| Compound | Space group | System | Method | Remark | Principal component of A(¹⁷⁷Hf) with the smallest absolute value [MHz] | ¹⁷⁷Hf principal hyperfine coupling constant (middle by magnitude) [MHz] | Largest-magnitude principal value of the ¹⁷⁷Hf hyperfine tensor [MHz] |
|---|---|---|---|---|---|---|---|
| m-HfO₂ | - | nearest-neighbor C_O–V_O pair, charge -1, spin 1/2, on the O site with 4 Hf at a mean 2.20 Å and the O site with 3 Hf at a mean 2.08 Å, about C1 symmetry, nucleus: Hf with 6 O at 2.03 to 2.24 Å, with the most spin | HSE06 | hardly checked against measurements for such a metal; the orbital term is left out, and may be large; the isotropic part lacks core polarization | 205 | 211 | 251 |
| HfZrO4 | Pc | N on O's site, polar orthorhombic phase, Hf and Zr in alternate (001) planes, charge +2, spin 1/2, on the O site with 2 Hf and 1 Zr at a mean 2.11 Å, about C1 symmetry, nucleus: Hf with 7 O at 2.07 to 2.28 Å, 3.1 Å from the atom with the most spin | HSE06 | the isotropic part lacks core polarization | 18.7 | 18.9 | 25.9 |